When a normal Ge-Si bond in the near-interface region of the SiO₂/Ge(001) stack (0.2 Å from interface 2 in a-SiO₂, coordinated by 2 Ge, 1 O and 1 Si) is calculated with hybrid DFT (HSE06) (remark: one site in one model; one charge is only metastable; a lower state of another sort isn't counted; includes a wider rearrangement of the stack; the defect moves or rebonds away from this site; this method missed its lab check; includes rebonding), the energy level above the valence band of germanium for a vertical change of charge state from +1 to 0 is 0.35 eV, the Franck-Condon shift in the final state of the +1 → 0 charge transition is 0.58 eV and the offset ΔQ of the potential energy minima in the configuration coordinate diagram, +1/0 is 21.6 amu^½ Å.